Calculated properties

Na3NbSe4 (I-43m); PBEsol; hole mass (harmonic mean over directions): 0.652 m_e
trigonal selenium, +1% uniaxial deformation along [11-20]; PBE+D3+SOC (remark: doubtful: it relaxed to a cell whose proportions differ from the given one's by over 8%); hole mass (harmonic mean over directions): 0.170 m_e; energy relative to the unstrained cell: 0.224 meV/atom; uniaxial stress, positive in tension: 0.253 GPa; vs observed: unstrained Se (trigonal, P3121): hole mass = 1.4 m_e (density-of-states)
GaAl2PAs2 (P3m1, trigonal); r2SCAN; hole mass (harmonic mean over directions): 0.224 m_e
Hf2N2O (Cmc21, orthorhombic); PBE (remark: doubtful); hole mass (harmonic mean over directions): 1.957 m_e
LuPbAsI2 (P-6m2, hexagonal); rVV10; hole mass (harmonic mean over directions): 0.786 m_e
MgZnO2 (Pmmn, orthorhombic), +3.6% strain along [001], no Poisson relaxation; r2SCAN; hole mass (harmonic mean over directions): 1.347 m_e; energy relative to the unstrained cell: 11.62 meV/atom; uniaxial stress, positive in tension: 10.63 GPa
cubic rubidium lead triiodide (Pm-3m, cubic); PBEsol; hole mass (harmonic mean over directions): 0.107 m_e; shear modulus (Hill average): 7.00 GPa; Young's modulus (Hill average): 18.51 GPa; elastic constant C11: 43.55 GPa; elastic constant C12: 4.24 GPa
Mg3Hf2O7 (Cmc21); PBEsol (remark: doubtful); hole mass (harmonic mean over directions): 1.013 m_e
boron phosphide (P-6m2, hexagonal), ε_biax = +2% in the (0001) plane; GFN1-xTB (tight binding); hole mass (harmonic mean over directions): 0.330 m_e; energy relative to the unstrained cell: 20.98 meV/atom; mean in-plane stress, positive in tension: 10.06 GPa
strontium zinc tungstate (P21/c, monoclinic), +1.5% uniaxial deformation along [010]; optB88-vdW (remark: doubtful); hole mass (harmonic mean over directions): 0.758 m_e
YSc4In3N8 (Pm, monoclinic), ε_biax = +2% in the (001) plane; revPBE; hole mass (harmonic mean over directions): 0.516 m_e
ZrTi3O8 (P2, monoclinic), -0.8% uniaxial deformation along [001]; r2SCAN; hole mass (harmonic mean over directions): 2.189 m_e; energy relative to the unstrained cell: 0.549 meV/atom; uniaxial stress, positive in tension: -2.034 GPa
InGaAl2O6 (R3); PBE (remark: doubtful); hole mass (harmonic mean over directions): 1.700 m_e
tungstic oxide (P4/nmm, tetragonal); PBEsol (remark: doubtful); hole mass (harmonic mean over directions): 1.659 m_e
Ga3Al2Sb5 (R3m, rhombohedral); PBEsol; hole mass (harmonic mean over directions): 0.065 m_e
Sc4GeTe7 (P-3m1, trigonal); r2SCAN; hole mass (harmonic mean over directions): 0.408 m_e
Li4ZnCd3As4 (P-43m), at 6 GPa; PBE; hole mass (harmonic mean over directions): 0.095 m_e
PtZnO2 (P4/nmm), -1.5% biaxial strain in the (001) plane; SCAN; hole mass (harmonic mean over directions): 1.351 m_e
InCu7O4 (C2/m); r2SCAN; hole mass (harmonic mean over directions): 1.508 m_e
PbGe2SiO8 (C2, monoclinic), -0.5% uniaxial deformation along [100]; PBE (remark: doubtful); hole mass (harmonic mean over directions): 4.417 m_e
sulfuric acid (P212121, orthorhombic); r2SCAN+D3(BJ) (remark: doubtful); hole mass (harmonic mean over directions): 4.747 m_e
K2TaBiO6 (Fm-3m); AM05 (remark: doubtful); hole mass (harmonic mean over directions): 1.410 m_e
Ga4Al2P3As3 (P3m1, trigonal); r2SCAN+D3(BJ); hole mass (harmonic mean over directions): 0.262 m_e
LaYSc2O6 (R32, rhombohedral); PBE; hole mass (harmonic mean over directions): 0.809 m_e
In2GeSiO7 (Cm, monoclinic), ε_biax = -3% in the (001) plane; r2SCAN; hole mass (harmonic mean over directions): 1.706 m_e
YSc4InN6 (C2/m, monoclinic); PBEsol; hole mass (harmonic mean over directions): 0.464 m_e
Ga5AlP3As3 (Cm, monoclinic), -2% uniaxial deformation along [100]; PBEsol; hole mass (harmonic mean over directions): 0.170 m_e; energy relative to the unstrained cell: 2.405 meV/atom; uniaxial stress, positive in tension: -1.766 GPa
MgZn3Cd2O6 (Cm, monoclinic), ε_biax = +1% in the (100) plane; PW91; hole mass (harmonic mean over directions): 0.434 m_e; energy relative to the unstrained cell: 0.862 meV/atom; mean in-plane stress, positive in tension: 1.239 GPa
SnSi7C8 (Pm), +1.5% biaxial strain in the (001) plane; revPBE; hole mass (harmonic mean over directions): 0.674 m_e
GeSiO4 (Cc, monoclinic), in the unit cell of SnSiO4; LDA (remark: doubtful); hole mass (harmonic mean over directions): 2.773 m_e
SrBaHfZrO6 (P4/mmm); r2SCAN (remark: doubtful); hole mass (harmonic mean over directions): 1.261 m_e
GaAlAsSb (P3m1, trigonal), ε_biax = +1% in the (0001) plane; PBE+D4 (remark: doubtful: the gap is so narrow that the bands may be inverted); hole mass (harmonic mean over directions): 0.127 m_e